Computed values

oxygen interstitial in low-density a-InGaZnO4 with a density of 5.24 g cm⁻³ (at a site where it rests at charge 0 as a peroxide ion, with O bonded to Ga at 1.99 Å, In at 2.21 Å, and O bonded to Zn at 2.07 Å, In at 2.25 Å, Zn at 2.29 Å, Fermi level at the conduction band minimum, against ½O2) was studied in HISS (remark: a learned potential made the glass; not checked against measurements, and a related check on crystals missed; a single hole may be bound too weakly; one site in one model; a lower form of another sort isn't counted), where its formation energy in charge state -1 equals 0.03 eV.